First-principles data

| Compound | Symmetry | Case | lab value | Theory | Remark | Result |
|---|---|---|---|---|---|---|
| CaLu2O4 | Pnma | - | - | r2SCAN meta-GGA | - | net spin moment 0.00 Bohr magnetons per atom |
| TcPdAs6 | Pn-3 | - | - | revTPSS | - | net spin moment 0.00 Bohr magnetons per atom |
| trigonal CuScS2 | No. 156 | - | - | r²SCAN+rVV10 | - | calculated density 4.00 g/cm^3; energy above the lowest-energy combination of other phases -30 meV atom⁻¹; crystal binding energy relative to isolated atoms 5.13 eV per atom |
| orthorhombic Li2Si2O5 (lithium disilicate) | No. 44 | - | Li2Si2O5 (phase not stated): formation enthalpy = -586.8 kcal/mol (single crystal, 298 K) | r2SCAN meta-GGA | - | E_f -2.73 eV per atom |
| orthorhombic MgBe3Te4 | No. 31 | temperature: 300, carriers: holes, doping: 19 | - | r2SCAN meta-GGA | - | hole drift mobility along the second-best axis at T = 300 K from AMSET 157 cm² V⁻¹ s⁻¹; relative contribution of polar optical phonons to hole scattering in the pure crystal at 300 K 94 %; inverse hole lifetime due to polar phonons in the impurity-free crystal at 300 K 21.9 per ps; hole mobility at p = 10¹⁹ cm⁻³ and 300 K (AMSET) 72 cm² V⁻¹ s⁻¹; electrical conductivity σ computed with AMSET for 10¹⁹ cm⁻³ hole doping at 300 K 116 S/cm; peak thermoelectric power factor (PF) for holes along the most favorable axis calculated with AMSET at 300 K 13.2 μW/(cm K²) |
| NaInSb4 | C2 | temperature: 300 | - | Boltzmann equation in PET-MAD, on a structure that the potential relaxed and DFT didn't | - | MLIP-BTE average phonon linewidth normalized by frequency at 300 K 23.30 % |
| Y2Sc2Te3Se2S2 | P-1 | temperature: 600, bands: hse06, carriers: holes, doping: 19 | - | perturbation theory (r²SCAN) | - | ion-clamped dielectric constant passed to AMSET 20.4 |
| orthorhombic CdZnGa3As3S2 | No. 31 | - | - | Kwant, on bands from HSE06 with spin-orbit coupling | - | tunnel diode peak current density JP 4 log₁₀ of A/cm²; area-specific tunnel resistance at V = 0 -5.3 log₁₀ of Ω cm²; tunnelling current density under 0.3 V reverse bias 5.3 log₁₀ of A/cm² |
| rhombohedral ordered MgIn2Se1.5S2.5 | No. 160 | - | - | r2SCAN meta-GGA | - | ion-clamped dielectric constant (r²SCAN) 6.05 |
| trigonal ordered InGe1.5Si0.5S | No. 156 | - | - | r²SCAN+rVV10 | - | V/N 24.1 Å3/atom |
| trigonal MgTiTeO6 | No. 149 | - | - | r²SCAN+U | - | E_f -2.28 eV per atom |
| TaMoCN | P3m1 | - | - | r2SCAN meta-GGA | - | E_f -0.68 eV per atom |
| triclinic Li8TaO6 | No. 2 | - | - | r2SCAN meta-GGA | - | V/N 8.6 Å3/atom |
| triclinic AuTa3O8 | No. 2 | - | - | r2SCAN meta-GGA | - | net spin moment 0.00 Bohr magnetons per atom |
| LiSm3SiSe4S3 | P63 | - | - | HSE06 hybrid DFT | 4f levels left out | calculated energy gap 2.42 eV |
| Ag2PbO2 | C2/c | - | - | HSE06 hybrid DFT | - | calculated min. direct gap 2.83 eV; calculated band gap including spin-orbit coupling 2.39 eV; calculated density 8.22 g/cm^3; energy above the lowest-energy combination of other phases -16 meV atom⁻¹ |
| Cu3GeTe2 | P63/mmc | - | - | r2SCAN meta-GGA | - | calculated density 7.00 g/cm^3; crystal binding energy relative to isolated atoms 3.31 eV per atom; density of states at the Fermi energy 0.377 per eV per atom |
| tetragonal ordered Ga0.75Al0.25Sb0.5As0.5(114) surface | No. 115 | - | - | r²SCAN+rVV10 | - | E_surf 0.74 J/m² |
| CdZnSb4 | F222 | - | - | r²SCAN+rVV10 | - | V/N 29.3 Å3/atom |
| Bi2Br5Cl | Pm | (012) surface | - | r²SCAN+rVV10 | - | E_surf 0.19 J/m² |
| SmBiAl2Mo2O12 | P21 | temperature: 300 | - | HSE06 hybrid DFT | - | phonon thermal conductivity in the direction of highest conductivity at 300 K from HSE06 Boltzmann transport calculations 2.83 W m-1 K-1; HSE06-BTE average κ_lat at 300 K with no isotope scattering 2.38 W m-1 K-1; four-phonon scattering rate normalized to the total rate for heat-carrying phonons at 300 K (BTE at the HSE06 level) 12.4 %; κ-weighted median phonon MFP (HSE06, BTE, 300 K) 11.8 nm; lattice thermal conductivity κa at 300 K (Boltzmann transport, HSE06 hybrid functional) 2.45 W m-1 K-1; phononic thermal conductivity κph parallel to the crystallographic b axis at 300 K from the BTE at the HSE06 level 2.83 W m-1 K-1 |
| monoclinic V3N | No. 4 | - | - | r2SCAN meta-GGA | - | E_f -0.80 eV per atom |
| TaRhGe | F-43m | - | - | HSE06 hybrid DFT | - | Nv*K* (electrons, HSE06) 3.3; HSE06 electron effective mass along the lightest direction 0.32 mₑ; me* (HSE06, heaviest direction) 0.32 mₑ; min[E_CB2(k) − E_CB1(k)] for k near the CBM (HSE06) 0.42 eV; assured electron complexity factor (HSE06) 3.3; assured m*_DOS,e (HSE06) 0.70 mₑ |
| orthorhombic Ca2Ta2O7 (calcium pyrotantalate) | No. 74 | - | - | HSE06 hybrid DFT | - | net spin moment 0.00 Bohr magnetons per atom |